{"compound": "a free-standing (100) film of 8 cation layers cut from tetragonal (P42/nmc) ZrO2", "system": "indexed on a 3.6 × 3.6 × 5.2 Å cell, with 3 × (O replaced by 2 F) on each face per 37 Å² cell", "method": "r²SCAN+rVV10", "remark": "not checked against measurements; it may have no barrier to the lower form; only metastable", "average nearest-neighbour bond length in cation plane 7 starting from the higher-vacuum-level face [angstrom]": 2.157, "average nearest-neighbour bond length in cation plane 8 starting from the higher-vacuum-level face [angstrom]": 2.063}
{"compound": "monoclinic (P21/c) ZrO2 with Sr on 3.12% of the cation sites and Mo on 3.12% of the cation sites", "system": "stress-free, one quasi-random Zr30SrMoO64 cell", "method": "r²SCAN+rVV10", "average Born effective charge of Sr [e]": 2.63, "average Born effective charge of Zr [e]": 5.33, "average Born effective charge of Mo [e]": 6.46, "average Born effective charge of O [e]": -2.64}
{"compound": "amorphous In-Zn mixed oxide with a molar In-to-Zn ratio of 1:3", "system": "O atom (bonded to 1 In and 3 Zn; 2.46 Å from the defect) at interstitial H (charge +1; as a hydroxyl; nearest metals Zn at 2.4 Å, Zn at 2.4 Å, Zn at 2.5 Å, Zn at 2.9 Å and Zn at 2.9 Å)", "method": "HSE06 on r²SCAN geometries", "remark": "such values missed their lab check; a learned potential made the glass", "C_Q(¹⁷O) [MHz]": -1.12}
{"compound": "Ce-substituted anatase TiO₂ (1 Ce on Ti sites per 8 formula units)", "system": "stress-free, space group Cmm2", "method": "r²SCAN+rVV10", "remark": "not checked against measurements; functionals give different space groups", "average distance from Ti to its bonded neighbors [angstrom]": 1.940, "min. Ti bond length [angstrom]": 1.814, "effective coordination number (ECoN) of Ti": 5.7, "maximum Ti displacement from the ideal position [angstrom]": 0.29, "average distance from Ce to its bonded neighbors [angstrom]": 2.206, "min. Ce bond length [angstrom]": 2.148}
{"compound": "wz-Ga₀.₇₅Sc₀.₂₅N with a cation-site Y concentration of 2.08%", "system": "fully relaxed, single Ga₃₅Sc₁₂YN₄₈ SQS", "method": "DFT (LDA)", "remark": "not checked against measurements", "unit-cell edge length a [angstrom]": 3.251, "cell parameter c [angstrom]": 5.157}
{"compound": "Hf₀.₅Zr₀.₅O₂ in the tetragonal P42/nmc structure with Sr replacing 3.12% of the cations, charge-balanced by vacancies on 1.56% of the O sites", "system": "epitaxially strained to the (001) plane of the polar phase at -1% biaxial strain, in its own lowest-energy orientation, single Zr₁₆Hf₁₅SrO₆₃ SQS", "method": "DFT-PBEsol", "remark": "the same calculation in r2SCAN+rVV10 missed its lab check; linear only in small fields", "mean static relative permittivity at constant strain": 62.7, "zero-frequency out-of-plane permittivity, strain-clamped, with in-plane fourfold axis": 89.7, "lowest principal static κ at fixed strain": 21.8, "median principal value of the static relative permittivity tensor, constant strain": 69.2, "largest principal low-frequency dielectric constant, clamped (fixed strain)": 97.0}
{"compound": "reaction Sc(MeCp)3(g) + 3 Al(CH3)3(g) → Al3Sc(s) + 9/2 cyclo[C(CH2)CHCHCHCH](g) + 21/2 H2(g)", "method": "r²SCAN+rVV10//rev-vdW-DF2", "remark": "this method missed its lab check, putting depositions too far uphill", "electronic reaction energy ΔE_r [eV]": 12.82, "free energy change of the reaction at 200 °C, 1 bar of each gas [eV]": 5.38, "free energy change of the reaction at 300 °C, 1 bar of each gas [eV]": 4.22, "free energy change of the reaction at 400 °C, 1 bar of each gas [eV]": 3.04}
{"compound": "cubic W", "space_group": "Im3̄m, No. 229", "system": "W-site Ni impurity at the screw dislocation (b = 1/2⟨111⟩), b = 1/2⟨111⟩, ξ ∥ ⟨111⟩, defect repeated periodically every 8.2 Å along the line", "method": "DFT-PBEsol", "remark": "the same calculation in r2SCAN missed its lab check", "dislocation binding energy E_b (E_b > 0 means attraction) [eV]": 1.09}
{"compound": "amorphous Al₂O₃ with 7.2 OH groups/nm²", "system": "C atom (in C12H33HfN4; bonded to 3 H and N; one of 4 alike) of reacted Hf(NEtMe)4 (turned into C12H33HfN4 (with H from the slab, on O)), adsorption density 0.45 nm⁻²", "method": "r²SCAN ΔSCF on r²SCAN+rVV10 geometries", "remark": "its lab check passed, but had no case like this; one small patch, and a learned potential made the glass; the surface is metastable, as it has a lower form; other products may be lower", "C 1s core-electron binding energy (CEBE) from the adsorbate-free substrate's vacuum level on a scale anchored to one measured line [eV]": 290.63}
{"compound": "the reaction cyclo[CCH2CH2CHCHCHCH2CH]* → cyclo[CCCH2CH2CHCHCHCH2]* + H* on Al/Ir-terminated IrAl(110)", "method": "harmonic transition-state theory on RPBE//rev-vdW-DF2", "log10 k_f(200 °C) in s⁻¹": 13.0, "log10 k_f(300 °C) in s⁻¹": 13.1, "log10 k_f(400 °C) in s⁻¹": 13.1, "log10 of the backward rate constant in site⁻¹ s⁻¹ at 300 °C and unit coverages": 6.4}
{"compound": "the reaction Hf(NH)* → HfN* + H* on Hf/N-terminated HfN(100)", "method": "rev-vdW-DF2", "remark": "this method missed its lab check; the program warned about an electronic state; the barrier may be too low, as DFT didn't follow the whole path", "forward activation barrier from the adsorbed reactant [eV]": 0.93}
{"compound": "sinoite (Si₂N₂O)", "system": "Zn on the Si site (Zn(Si)), total spin moment of 2 μB in the 0 charge state and 1 μB in the -1 charge state, with a metastable structure in the -1 charge state", "method": "DD-r²SCAN", "remark": "such barriers missed their lab check, and real ones can be far lower", "Marcus barrier for hole capture in charge state -1 [eV]": 0.30}
{"compound": "Ga1 N1", "system": "H-Mn pair (Hᵢ–Mn(Ga)), charge +1, Cs symmetry, atom: the defect's H, with 1 N and 1 Mn as neighbours", "method": "DFT-r2SCAN", "maximum eigenvalue of the atom's 3×3 on-site Hessian block (all other atoms frozen) [eV/Å²]": 40.7, "on-site force constant along the intermediate principal axis (all other atoms fixed) [eV/Å²]": 1.80, "on-site IFC (softest axis, other atoms fixed) [eV/Å²]": 1.63, "harmonic zero-point energy difference (H minus D) [meV]": 82}
{"compound": "gaseous HfMe(NMe2)", "system": "name: (dimethylamido)(methyl)hafnium", "method": "CCSD(T)//ωB97X-D3(BJ)", "remark": "not checked against measurements; the spin-orbit correction may lower a closed shell slightly too much", "first vertical ionization energy [eV]": 6.47, "adiabatic ionization energy [eV]": 6.30}
{"compound": "one Re atom on suspended single-layer 1H-MoS₂ with two adjacent S2 double vacancies, each an empty column", "method": "RPBE on r²SCAN+rVV10 geometries", "remark": "not checked against measurements; leaving the opening costs more", "activation energy for penetration of the sheet from its lowest-energy site [eV]": 2.13}
{"compound": "gas-phase ion-pair formation e⁻ + YHEt2 → YHEt⁺ (rearranged) + C2H5⁻ + e⁻", "method": "ωB97M-V//ωB97X-D3(BJ)", "remark": "not checked against measurements", "thermochemical reaction threshold ΔE(0 K) [eV]": 8.60}